HSE06 with spin–orbit coupling gives conduction electrons in monoclinic CuSnSbSe$_3$ (space group P2$_1$/m, no. 11) a thermoelectric power (TEP) at room temperature with doping of 1e+18 per cubic centimetre of -525 μV K⁻¹, a thermoelectric power (TEP) at room temperature with doping of 1e+19 per cubic centimetre of -333 μV K⁻¹, a thermoelectric power (TEP) at room temperature with doping of 1e+20 per cubic centimetre of -168 μV K⁻¹ and a thermoelectric power (TEP) at room temperature with doping of 1e+21 per cubic centimetre of -46 μV K⁻¹.

r²SCAN+rVV10 gives trigonal WMoSe$_2$S$_2$ (space group P-3m1, no. 164) (at T = 300 K) a κ$_{ph}$ of 59 W/m-K, a lattice thermal conductivity κ$_l$ in the absence of isotopic disorder of 71 W/m-K, a κ$_{lat}$ (grain size 100 nm) of 21 W/m-K, a phonon thermal diffusivity D$_{ph}$ of 31 mm²/s, a constant-volume heat capacity of 1.89 MJ/(m³ K) and a C$_v$-weighted anharmonic phonon linewidth as % of frequency of 0.22.

HSE06 with spin–orbit coupling gives CaY2Te4 (space group P2/m) an electrical conductivity per relaxation time σ/τ of the undoped material at 600 K of 0.00056 ×10¹⁸ per Ω m s and an electrical conductivity per relaxation time σ/τ of the undoped material at 900 K of 0.021 ×10¹⁸ per Ω m s.

r²SCAN+rVV10 and r²SCAN gives tetragonal Cu$_2$WTe$_4$ (space group P-42m, no. 111) a mean energy of the longitudinal polar phonons of 13 meV.

r²SCAN+U gives TmCrTeO6 (space group P-31c) (at 600 K) a κ$_L$ ∥ a (within one 100 nm grain) of 4.8 W/m-K, a κ$_L$ ∥ b (within one 100 nm grain) of 4.8 W/m-K and a phonon thermal conductivity in the c direction inside one 100 nm grain of 3.9 W/m-K.

DFT-r2SCAN gives Ge 3d core-level photoemission in cubic Zn$_2$Ge$_3$O$_8$ (space group P4$_3$32, no. 212) (reference: germanium, in space group 227) an E$_B$ measured from E$_{VBM}$ of 28.70 eV, a core-level shift (CLS) of -0.66 eV, an initial-state contribution to the core-level shift of -1.65 eV and a final-state relaxation component of ΔBE of 0.99 eV.

r²SCAN+rVV10 gives α-MoO3 (space group Pnma) an a-axis thermal pressure coefficient at room temperature of 1.8 MPa/K, a compressive thermal stress along b per unit temperature rise in a fixed cell at room temperature of 1.5 MPa/K and a c-axis thermal pressure coefficient at room temperature of 1.5 MPa/K.

DFT-r2SCAN gives TiAl3-type TaPd$_3$ (at T = 300 K) a cutoff frequency for 50% of the phonon heat transport of 94 cm^-1 and a cutoff frequency for 90% of the phonon heat transport of 161 cm^-1.